{"formula": "α-FeSO4", "sg": "Cmcm", "xc": "PBE+U", "net magnetic moment μ [μB/atom]": 0.7}
{"formula": "trigonal VSnSe4", "sg": "P-3m1", "case": "+3.6% shear strain between [1-100] and [0001]", "xc": "DFT (r2SCAN)", "net magnetic moment μ [μB/atom]": 0.2}
{"formula": "FeNiAgPb", "sg": "P4mm", "xc": "DFT (LDA)", "net magnetic moment μ [μB/atom]": 0.8}
{"formula": "triclinic CoAg4", "sg": "P-1", "xc": "DFT-PBE", "net magnetic moment μ [μB/atom]": 0.0}
{"formula": "orthorhombic CoPtPdNi", "sg": "Cmmm", "case": "+1% uniaxial strain along [001]", "xc": "WC", "net magnetic moment μ [μB/atom]": 0.8}
{"formula": "tetragonal EuRuAl3", "sg": "P4/mmm", "xc": "PBE+U", "net magnetic moment μ [μB/atom]": 0.5}
{"formula": "Fe2Pd", "sg": "I4/mmm", "case": "on the lattice of Fe2Ni", "xc": "DFT-PBE", "net magnetic moment μ [μB/atom]": 1.8}
{"formula": "tetragonal Sr2IrO2S2", "sg": "I4/mmm", "xc": "DFT-PBEsol", "net magnetic moment μ [μB/atom]": 0.1}